Calculated properties

HfCrP(001) (Pnma), d_slab = 3.7 Å by DFT (PBEsol) → surface energy 2.50 J/m2